Computed values

uncoated rutile-phase TiO2(110), ordered monolayer of the amine C12H27N (R-NH2 → RNH2*, R = dodecyl) / optB88-vdW on rev-vdW-DF2 geometries (remark: this kind of calculation missed its lab check; sensitive to the slab's thickness; at one density or more, not every molecule is bonded to the surface) / packing density with the lowest energy per molecule (out of 2.61, 3.49 and 5.23): 2.61 molecules/nm²
hydroxylated α-Al2O3(0001) (15.3 bridging OH/nm²), those unreacted O-H bonds that were held in place (19 per cell) around the step O-MoCl4* + H2O → O-MoCl3(OH)* + HCl (earlier: MoCl5 binds at O-H and loses Cl as HCl), cell area 1.4 nm² / finite-field PBEsol (remark: not checked against measurements; the product may have lower forms; each bond is taken as a local mode) / summed infrared intensity of their stretches (after the step, field normal to the surface): 316 km/mol
AlN, tungsten on the aluminum site, M_tot = 2 μ_B at q = +1, M_tot = 3 μ_B at q = 0 / HISS (remark: the spin is unsure) / mass-weighted displacement ΔQ between the charge states (+1/0): 4.07 amu^½ Å / largest displacement of an atom between the charge states (+1/0): 0.28 Å
(111)-oriented bixbyite In2O3 with a bare surface, Hf atom (bonded to 3 N and 5 C, and to O of the surface) of intact adsorbed HfCp(NMe2)3, surface concentration Γ = 0.56 nm⁻² / PBEsol ΔSCF on r2SCAN+rVV10 geometries (remark: not checked against measurements; at best metastable, as a reacted form is lower; less sure for a transition metal in a compound) / core-level Hf 4f7/2 binding-energy shift (relative to Hf bonded to 3 N and 5 C in gaseous HfCp(NMe2)3): 1.10 eV
Si2Cl6* → 2 SiCl3* over Si-terminated tetragonal MoSi2(112) bearing 6.5 Cl atoms/nm², surface cell area 1.24 nm² / RPBE//rev-vdW-DF2 (remark: the surface itself rearranges; the layer rearranges into a higher form than its reference, and a lower one may exist; may include a further rebuilding of the surface; a lower path, on which other bonds change too, may exist; the reactant is unbound in this method, so this means little) / activation barrier from the adsorbed reactant: 5.54 eV
Ga7AlAs8 [F-43m], Ru on Al's site, an ordered alloy / DFT (r2SCAN) / Bader charge of the Ru atom (defect charge +1): 0.13 e / Bader charge of the Ru atom (defect charge 0): 0.11 e
reaction Ru(CH2CHCHCH2)(PhEt)* → Ru(PhEt)* + CH2CHCHCH2* on Ru(10-15) precovered with 1.2 PhEt per nm², 1.69 nm² cell, PhEt: ethylbenzene / optB88-vdW//rev-vdW-DF2 (remark: the same calculation in rev-vdW-DF2 missed its lab check on clean surfaces' barriers; the barrier may be too high, as the path starts above the reactants' lowest state; the saddle has no imaginary mode on a rigid slab) / energy of the transition state relative to the gas-phase reactant: -4.22 eV
ZrO2 [P42/nmc, No. 137], zinc on the zirconium site / DFT (r2SCAN) (remark: this charge state isn't settled) / distance from the Zn atom to its nearest neighbour, O (charge +3): 1.91 Å / displacement of the Zn atom from the lattice site (charge +3): 0.69 Å / distance from the Zn atom to its nearest neighbour, O (charge +1): 1.95 Å / displacement of the Zn atom from the lattice site (charge +1): 0.28 Å